{"compound": "PtBaO3", "space_group": "P6322", "method": "LDA", "remark": "doubtful", "electron effective mass [m_e]": 1.71}
{"compound": "InBiTe3", "space_group": "R3m", "method": "r2SCAN+D4", "electron effective mass [m_e]": 0.20}
{"compound": "GaAl6BN8", "space_group": "P3m1", "system": "on the lattice of InAl6BN8", "method": "r²SCAN", "electron effective mass [m_e]": 0.30}
{"compound": "HfS2", "space_group": "P42/nmc", "method": "rev-vdW-DF2", "electron effective mass [m_e]": 0.46}
{"compound": "Li9NTe3", "space_group": "Pm-3m", "method": "LAK", "electron effective mass [m_e]": 0.34}
{"compound": "BeCd4S5", "space_group": "I-4m2", "method": "r²SCAN", "electron effective mass [m_e]": 0.20}
{"compound": "C4H6N4O3Te2", "space_group": "P-1", "method": "HSE06+D3(BJ)", "remark": "doubtful", "electron effective mass [m_e]": 3.03}
{"compound": "NbAlPb2O6", "space_group": "Fm-3m", "method": "r²SCAN", "remark": "doubtful", "electron effective mass [m_e]": 0.67}
{"compound": "LaCO", "space_group": "C2/m", "method": "PBEsol", "electron effective mass [m_e]": 1.47}
{"compound": "Hg2Mg3S4Se", "space_group": "R3m", "system": "+1.5% shear strain between [11-20] and [0001]", "method": "WC", "remark": "doubtful: the differences between the cells may be largely numerical noise or rounding", "electron effective mass [m_e]": 0.11}
{"compound": "InSeS", "space_group": "P21/c", "method": "r²SCAN", "electron effective mass [m_e]": 0.47}
{"compound": "AlAgMg2Te4", "space_group": "I-42m", "system": "biaxially strained by -1.5% in the (100) plane", "method": "HSE06", "electron effective mass [m_e]": 0.17}
{"compound": "TeSe3O", "space_group": "P1", "system": "biaxially strained by +3% in the (001) plane", "method": "PBEsol", "electron effective mass [m_e]": 0.65}
{"compound": "Nb2FeS6", "space_group": "Cm", "system": "uniaxial strain ε = -1.6% along [010]", "method": "r2SCAN+D3(BJ)", "electron effective mass [m_e]": 0.96}
{"compound": "CdI2-type HfSe2", "method": "LDA", "electron effective mass [m_e]": 0.42}
{"compound": "C13H16Ru", "space_group": "P212121", "system": "pressure: 4 GPa", "method": "HISS", "electron effective mass [m_e]": 3.20}
{"compound": "ZnBiPTe", "space_group": "R-3m", "method": "rev-vdW-DF2", "electron effective mass [m_e]": 0.19}
{"compound": "C7H6N4Se", "space_group": "P-1", "method": "r2SCAN+D3(BJ)", "remark": "doubtful", "electron effective mass [m_e]": 4.79}
{"compound": "ZnPb5Se3Te3", "space_group": "P3m1", "method": "PBEsol", "remark": "doubtful: the gap is so narrow that the bands may be inverted", "electron effective mass [m_e]": 0.16}
{"compound": "HfCs2Br5I", "space_group": "I4mm", "system": "+2% biaxial strain in (110), no Poisson relaxation", "method": "LAK", "remark": "doubtful", "electron effective mass [m_e]": 1.66}
{"compound": "C2H6N4Se2", "space_group": "P21/c", "system": "+1.5% biaxial strain in (001), no Poisson relaxation", "method": "HSE06+D3(BJ)", "electron effective mass [m_e]": 2.88}
{"compound": "In2O3", "space_group": "Pbcn", "method": "PBEsol", "electron effective mass [m_e]": 0.14, "experimental value": "In2O3 (cubic, Ia-3): electron mass 0.3 m_e"}
{"compound": "Al4ZnSb4S", "space_group": "R3m", "system": "in the ZnAl4As4S lattice", "method": "rSCAN", "electron effective mass [m_e]": 0.23}
{"compound": "Zn3Be2S5", "space_group": "R3m", "system": "pressure: 2.5 GPa", "method": "HSE06", "electron effective mass [m_e]": 0.40}
{"compound": "BiZnBaH", "space_group": "P3m1", "method": "PBEsol", "electron effective mass [m_e]": 0.04}
{"compound": "GdAuOSe", "space_group": "P4/nmm", "method": "PBEsol+U", "remark": "doubtful: the gap is so narrow that the bands may be inverted", "electron effective mass [m_e]": 0.11}
{"compound": "CsHS", "space_group": "P21/m", "system": "in the CsHSe lattice", "method": "HSE06", "electron effective mass [m_e]": 0.40}
{"compound": "As2S2Se", "space_group": "R-3m", "method": "r2SCAN+D3(BJ)", "remark": "doubtful", "electron effective mass [m_e]": 0.19}
{"compound": "GeH4", "space_group": "C2/c", "system": "at 2 GPa", "method": "rev-vdW-DF2", "electron effective mass [m_e]": 0.50}
{"compound": "C6H12N2O8", "space_group": "P-1", "system": "pressure: 6 GPa", "method": "HSE06+D3", "remark": "doubtful", "electron effective mass [m_e]": 3.23}
{"compound": "ordered Bi2S1.5Te1.5", "space_group": "Cm", "system": "+3% biaxial strain in (0001), no Poisson relaxation", "method": "rev-vdW-DF2", "remark": "doubtful: it relaxed to a cell whose proportions differ from the given one's by over 8%", "electron effective mass [m_e]": 0.28}
{"compound": "La2Se2HF", "space_group": "P-6m2", "method": "BLYP", "electron effective mass [m_e]": 0.71}